When the metathesis reaction RhCl(CO)₂ + BH₃ → RhH(CO)₂ + BH₂Cl in the gas phase is calculated with ωB97M-V//ωB97X-D3(BJ) (remark: not checked against measurements), the molar reaction enthalpy ΔrH at T = 298 K is -18.4 kJ/mol, the reaction Gibbs energy ΔrG at 100 °C and 1 bar is -26.9 kJ/mol, the reaction Gibbs energy ΔrG at 200 °C and 1 bar is -29.3 kJ/mol, the reaction Gibbs energy ΔrG at 300 °C and 1 bar is -31.7 kJ/mol and the reaction Gibbs energy ΔrG at 400 °C and 1 bar is -34.1 kJ/mol.
We ran HSE06 hybrid DFT on Mo at the Ge position in rutile GeO₂ and found that its Mo–O nearest-neighbour bond length for charge -1 is 2.03 Å and its Mo off-site displacement, q = -1 is 0.00 Å.